[transition-state theory on HSE06-D3(BJ)//r2SCAN+rVV10 with a ωB97M-V cluster correction] α-cristobalite SiO2(101) surface with 4.9 single silanols/nm², etch step (*O)3SiF + CF2(g) → (*O)2SiF-CF2-*O (CF2 inserting into the Si-O back bond), computational cell spanning 1.63 nm² in the surface plane (remark: r2SCAN+rVV10 missed its lab check on barriers): log10 of the rate of crossing the barrier in s⁻¹ (from the gas at 1 Torr, per free site, 25 °C) = -10.8, log10 of the rate of crossing the barrier in s⁻¹ (from the gas at 1 Torr, per free site, 250 °C) = -5.8, log10 of the rate of crossing the barrier in s⁻¹ (from the gas at 1 Torr, per free site, 600 °C) = -2.9, log10 of the rate constant of crossing the barrier in s⁻¹ (from the adsorbed state, 25 °C) = -5.9, log10 of the rate constant of crossing the barrier in s⁻¹ (from the adsorbed state, 250 °C) = 1.4, log10 of the rate constant of crossing the barrier in s⁻¹ (from the adsorbed state, 600 °C) = 5.3
[transition-state theory on RPBE//r2SCAN+rVV10] Si(100)-(2×1), with one OH and one H on each dimer, and every OH on the same side of the row, etch step (*Si)2(*SiH)Si(OH) + H2O(g) → (*Si)(*SiH)Si(OH)2 + *SiH (H2O breaking the Si-Si back bond), 1.18 nm² cell (remark: r2SCAN+rVV10 missed its lab check on barriers): log10 of the rate of crossing the barrier in s⁻¹ (from the gas at 1 Torr, per free site, 25 °C) = -22.8, log10 of the rate of crossing the barrier in s⁻¹ (from the gas at 1 Torr, per free site, 250 °C) = -12.2, log10 of the rate of crossing the barrier in s⁻¹ (from the gas at 1 Torr, per free site, 600 °C) = -6.5, log10 of the rate constant of crossing the barrier in s⁻¹ (from the adsorbed state, 25 °C) = -15.8, log10 of the rate constant of crossing the barrier in s⁻¹ (from the adsorbed state, 250 °C) = -3.7